We ran band alignment (HSE06, as a correction to r²SCAN+rVV10) on MgSeO4(112) surface [No. 63] (remark: about 0.3 eV more on a face of like energy) and found that its lower of the HSE06 electron and hole injection barriers from CdTe is -0.44 eV and its HSE06 conduction band offset relative to CdTe for the most stable surface is -0.44 eV.